Computed values

Calculations on Ag1 In1 Se2 in R3̄m, #166 with r2SCAN yield a theoretical E_gap of 0.00 eV. Measurements on Ag1 In1 Se2 (I-42d) find a band gap of 1.18 eV. With SevenNet-0 (machine-learned potential), we obtain for Bi2 La1 Mg1 in I4/mmm, #139 an enthalpy of formation of -0.66 eV/atom. With MS-B86bl, we obtain for B4 Fe1 Pd3 in Pmm2, #25 (all spins aligned parallel) (remark: doubtful) a volume per atom of 9.7 Å³/atom. With PBEsol, we obtain for In2Hf2O7 in C2/m (on the lattice of Ga2Hf2O7) (remark: doubtful) a hole eff. mass (directional harmonic avg.) of 1.279 m_0. With r2SCAN, we obtain for Mg1 Nb1 Ni2 in Fm3̄m, #225 (remark: doubtful) an electronic density of states near the Fermi level (within about 0.2 eV) of 0.936 states/eV per atom and a second-order elastic constant C44 of 73.86 GPa. With MACE-MPA-0 (machine-learned potential), we obtain for Cs2Ge2Se5 in P21/c (remark: without LO-TO splitting) a maximum zone-center phonon frequency (no LO-TO splitting) of 302 cm-1. Calculations on Ruddlesden–Popper Sr₃Ru₂O₇ in I4/mmm, #139 with r2SCAN yield a lattice constant a of 3.945 angstrom, a c of 20.34 angstrom, a mass per unit volume of 6.054 g/cm3, a mean NN distance of 2.124 angstrom, a shortest O nearest-neighbour distance of 1.972 angstrom and a longest O bond length in the first coordination shell of 1.997 angstrom. In the lab, it shows a = 3.88, c = 20.68 Å. With r2SCAN, we obtain for As2 Ga3 P1 in P3̄m1, #164 a volume per atom of 18.2 Å³/atom.